Simulation summary

* AgCu6 (space group R-3), Pt substituting for Ag, 1 in 4: PET-OMat-S (machine-learned potential) substitution energy -0.90 eV
* LaScPd2(110) surface (space group P4/mmm), 7.2-Å-thick slab: r²SCAN mean distance to the nearest neighbour 2.819 Å, distance between the film's outermost nuclei 5.430 Å, shortest distance between two atoms 2.682 Å
* Ir3Co(100) surface (space group I4/mmm), 5.6-Å-thick slab: PBEsol (remark: doubtful) work function 5.40 eV
* ordered PbSe0.75Te0.25 (space group I4/mmm), neutral H_i center, 40-atom supercell, referenced to the pure elements: HSE06 (remark: doubtful: it includes the strain energy of another functional's geometry) defect formation energy 1.06 eV
* TiTaNbMo6 (space group Fmm2), (110) surface, 8.6 Å film: optB88-vdW density of states within about 0.2 eV of the Fermi level 0.912 states/eV per atom
* PtPd5GeSi2 (space group Amm2): HSE06 density of states within about 0.4 eV of the Fermi level 0.173 states/eV per atom
* ordered Mg0.4Cd0.6Se0.6Te0.4 (space group Cm), neutral Cd_Te center (next to 1 Cd and 3 Mg), 30-atom supercell, referenced to the pure elements: PET-OMat-S+D3(BJ) (machine-learned potential) defect formation energy 3.59 eV
* Mn2Cr6Co (space group Immm): MACE-MPA-0 (machine-learned potential) bulk modulus 135 GPa
* CaLa2CBi (space group P4/mmm): HISS bulk modulus 63 GPa
* CaZrTi2O7 (space group C2), neutral O_i center, 33-atom supercell, referenced to the pure elements: PBEsol defect formation energy 0.54 eV
* TiCoAl (space group I4mm), neutral V_Co center, 27-atom supercell, referenced to the pure elements: vdW-DF-C09 (remark: doubtful: it includes the strain energy of another functional's geometry) defect formation energy 1.58 eV
* K5AuBi2 (space group R-3m), neutral V_K center (next to 6 Bi and 8 K), 32-atom supercell, referenced to the pure elements: r²SCAN defect formation energy 0.94 eV